Q: What does PET-OMAD-S (machine-learned potential) give for SnMgK₂Te₄ in I4̄2m?
A: The lowest optical phonon at the zone centre (negative if imaginary) is 48.44 cm⁻¹.

Task: estimate the r²SCAN result for MoSSe in Pnma (lattice fixed to that of ZrSSe).
Answer: mean distance to the nearest neighbour 2.535 Å and mean distance from the Mo site to its 7 nearest neighbours 2.674 Å

Task: estimate the LDA result for SnMn₄Mg in F4̄3m.
Answer: volume 12.6 Å³/atom

Q: What does DD-r2SCANH give for Sn₂RbCsO₃ in R3̄m (under 4.5 GPa)?
A: The theoretical smallest direct gap is 1.938 eV.

Task: estimate the PET-MAD-S 1.6 (machine-learned potential) result for InAlPSb in R3m (-1.2% biaxial strain in the (0001) plane).
Answer: mean lattice thermal conductivity at 300 K 13.08 W/(m K), lattice thermal conductivity across the c axis at 300 K 14.46 W/(m K), lattice thermal conductivity along the c axis at 300 K 10.32 W/(m K) and mean lattice thermal conductivity at 300 K with a single isotope of each element 13.12 W/(m K)

Task: estimate the PBEsol result for PtMn₃As in P4̄m2.
Answer: volume 17.6 Å³/atom

Q: What does PBEsol give for AgPdLu₂ in P4/mmm (+0.5% uniaxial deformation along [110])?
A: The lowest optical phonon at the zone centre (negative if imaginary) is 68.93 cm⁻¹.

Q: What does PBEsol give for aluminum orthotantalate in C2/c?
A: The static dielectric constant is 33.9.